Simulation summary

formula & symmetry & functional & formation energy [eV per atom] \\
\hline
KCaSb & P4/nmm & r2SCAN & -0.99 \\